At the DFT (PBEsol) level, germanium dioxide(010) in Cc (13.4 Å thick layer) (remark: doubtful: the cells may differ in a second way, such as a distortion that only some of them made, so their differences needn't come from the stated change) shows a surface energy σ of 0.88 J m-2. At the r2SCAN meta-GGA level, intermetallic Ba3Pd2Cu2(010) in C2/m (8.7 Å thick layer) shows a surface energy σ of 0.69 J m-2. According to r2SCAN meta-GGA, intermetallic La3Co(100) in Pnma (10.4 Å thick layer) has a surface energy σ of 0.94 J m-2. At the HSE12s level, a (110)-oriented surface of indium aluminum phosphide In2AlP3 in Cmc21 (11.9 Å thick layer) (remark: doubtful: it includes the strain energy of another functional's geometry) shows a surface energy σ of 0.67 J m-2. According to SOGGA, the (110) surface of Au2AgAl in P4/mmm (8.7 Å film) (remark: doubtful: it includes the strain energy of another functional's geometry) has a surface energy σ of 1.18 J m-2. According to r2SCAN meta-GGA, a (100)-oriented surface of lanthanum platinum germanide LaPtGe3 in P2/m (8.5 Å thick layer) has a surface energy σ of 1.08 J m-2. At the r2SCAN+SOC level, intermetallic RuPt8(110) in I4/mmm (17.6 Å thick layer) (remark: doubtful: it includes the strain energy of another functional's geometry) shows a surface energy σ of 1.93 J m-2. At the r2SCAN meta-GGA level, the (0001) surface of Sc2Pd2Sn in R-3m (14.7 Å film) shows a surface energy σ of 1.36 J m-2. At the HSE06 hybrid DFT level, the (001) surface of CdSe in P42/mnm (8.6 Å film) shows a surface energy σ of 0.33 J m-2. At the DFT (PBEsol) level, a (100)-oriented surface of cobalt palladium silicide CoPdSi in P4/nmm (14.0 Å thick layer) shows a surface energy σ of 2.25 J m-2. At the HSEsol level, palladium(0001) in R-3m (20.4 Å thick layer) (remark: doubtful: it includes the strain energy of another functional's geometry) shows a surface energy σ of 1.46 J m-2. In experiments on Pd (fcc, Fm-3m), the mean surface energy is 2.1 J/m². According to SevenNet-0 (machine-learned potential), the (100) surface of YbGa2Al2 in I4/mmm (8.3 Å film) has a surface energy σ of 0.71 J m-2.